CuGaSiO4 (Cc, #9), Mn_{Cu} defect, 1 in 6 by PBE => substitution energy E<sub>sub</sub> -1.1 eV
wurtzite CdS (P63mc), Au substituting for Cd, 1 in 18 by PBE+D3(BJ) => calculated maximum gap around the Fermi energy 0.854 eV, calculated energy gap between occupied and unoccupied states 0.000 eV [measured: undoped CdS (P63mc): band gap = 2.42 eV (bulk)]
Cd<sub>2</sub>MgSeTe<sub>2</sub> (P3m1, trigonal) by PBEsol => formation energy -0.6 eV/atom
PdNiSi4 (R-3m), neutral Pd vacancy, 24-atom cell, from the pure elements by PET-OMat-S (machine-learned potential) (remark: doubtful: it relaxed to a cell whose proportions differ from the given one's by over 8%) => ΔE<sub>f</sub> 1.9 eV
SnGeSiN<sub>4</sub> (P2<sub>1</sub>/m, monoclinic), neutral Ge vacancy (VGe), 28-site supercell, all Δμ = 0 relative to the elemental phases by PET-OMat-S+D3(BJ) (machine-learned potential) => ΔE<sub>f</sub> 9.1 eV
thallium, (0001)-oriented slab, ca. 14 Å thick, outermost thallium exchanged for cadmium by LDA => work function φ 4.2 eV
β-copper(I) chloride (11-20), slab thickness = 7.4 Å by PBEsol => IP 5.4 eV
osbornite (titanium nitride) by LDA => formation energy -2.3 eV/atom [measured: formation enthalpy = -336 kJ/mol (NaCl type, 298 K)]
Sn<sub>2</sub>PbGeSi<sub>8</sub> (Cm, monoclinic) by PBE (remark: doubtful: it includes the strain energy of another functional's geometry) => ΔE<sub>mix</sub> vs. Cm Sn<sub>3</sub>GeSi<sub>8</sub> and Cm Pb<sub>3</sub>GeSi<sub>8</sub> 0.477 meV/atom
YSc<sub>3</sub>InN<sub>5</sub> (I4mm, tetragonal) by HSE06+D3(BJ)-ATM => calculated maximum gap around the Fermi energy 1.174 eV, calculated energy gap between occupied and unoccupied states 1.174 eV
Al<sub>2</sub>TeSe, neutral Te vacancy (VTe) in a sheet, calculated in a cell of 36 atoms by PBE+D3(BJ) (remark: doubtful) => E<sub>vac</sub> − E<sub>CBM</sub> 4.2 eV
SnSiO<sub>4</sub> (C222<sub>1</sub>, orthorhombic) by LDA (remark: doubtful: it includes the strain energy of another functional's geometry) => formation energy -2.3 eV/atom
SnSb2S2Te2, neutral S-on-Te antisite (next to 3 Sb) in a sheet, under -0.5% of biaxial strain in its plane, 28-atom cell by r2SCAN (remark: doubtful) => IP 4.6 eV
HfZrS3O (Amm2) by SevenNet-0 (machine-learned potential) => mean atomic volume 20 Å3/atom
InGaAs<sub>2</sub> (P1, triclinic), neutral H interstitial defect (H<sub>i</sub>), calculated in a cell of 24 atoms by PBEsol => calculated energy gap between occupied and unoccupied states 0.000 eV
In<sub>2</sub>GaAlN<sub>4</sub> (P3m1, trigonal) by HSE06@PBE => calculated maximum gap around the Fermi energy 1.187 eV, calculated energy gap between occupied and unoccupied states 1.187 eV
SnGe<sub>2</sub>N<sub>4</sub> (P2<sub>1</sub>/m, monoclinic) by PBE+D3 => electron band mass 0.17 m₀
Cu3Au-type PtCu<sub>3</sub> (111), slab thickness = 10.8 Å by PBEsol => near-Fermi-level density of states (DOS, window half-width ≈ 0.2 eV) 0.401 states/eV per atom
TiV2C3 (Immm) by GFN1-xTB (tight binding) => mean atomic volume 9 Å3/atom
BaCaZr2O6 (Fm-3m) by PBE => electron band mass 0.52 m₀
rhombohedral aluminum carbide (10-11), slab thickness = 14.4 Å by PBEsol (remark: doubtful: it includes the strain energy of another functional's geometry) => γ<sub>surf</sub> 1.7 J/m^2
AuAg<sub>9</sub>In<sub>2</sub> (P4/mmm, tetragonal), substitutional Pt impurity at the Ag site (PtAg) (site 3 of 4), Pt doping level: 5.56% by PBEsol (remark: doubtful) => near-Fermi-level density of states (DOS, window half-width ≈ 0.4 eV) 0.277 states/eV per atom
orthorhombic platinum silicide (Pnma, orthorhombic) by PBEsol => near-Fermi-level density of states (DOS, window half-width ≈ 0.4 eV) 0.262 states/eV per atom
Ga<sub>3</sub>Al<sub>2</sub>As<sub>2</sub>Sb<sub>3</sub> (R3m, rhombohedral) by PBE => unit-cell parameter a 4.260 Å, unit-cell parameter c 52.18 Å
SnGe (R-3m, rhombohedral), neutral O interstitial defect (O<sub>i</sub>), calculated in a cell of 28 atoms by revPBE => near-Fermi-level density of states (DOS, window half-width ≈ 0.4 eV) 0.050 states/eV per atom
Ti<sub>2</sub>CoCuSb<sub>2</sub> (R3m, rhombohedral) by MACE-MPA-0 (machine-learned potential) => elastic modulus C<sub>44</sub> 54.59 GPa
BiSb<sub>3</sub>Se<sub>2</sub>Te<sub>4</sub> (Cm, monoclinic), atomically thin sheet, 1-layer by PBE+D3(BJ) => E<sub>vac</sub> − E<sub>CBM</sub> 4.3 eV
Li<sub>2</sub>MgTl (110) (Fm-3m, cubic), slab thickness = 7.1 Å by optB86b-vdW => near-Fermi-level density of states (DOS, window half-width ≈ 0.2 eV) 0.375 states/eV per atom
Ga<sub>2</sub>AlN<sub>3</sub> (P6<sub>3</sub>mc, hexagonal), neutral Al vacancy (VAl), calculated in a cell of 48 atoms by HSE06+D3(BJ) => calculated energy gap between occupied and unoccupied states 1.294 eV, net magnetic moment of the simulation cell (spin only) 3 μB, maximum atom-resolved spin moment 0.617 μB
LiMnPO4 (I-4), (100) surface, 9.7 Å film by PBEsol => E<sub>vac</sub> − E<sub>CBM</sub> 3.9 eV
GaAlNAs (R3m, rhombohedral), substitutional Hg impurity at the Al site (HgAl), 1/7 substitution by PET-MAD-S 1.6 (machine-learned potential) => substitution energy E<sub>sub</sub> 1.6 eV
cubic perovskite KZnF3 (Pm-3m), Cd substituting for Zn, 1 in 8 by vdW-DF-cx => calculated maximum gap around the Fermi energy 3.840 eV, calculated energy gap between occupied and unoccupied states 3.840 eV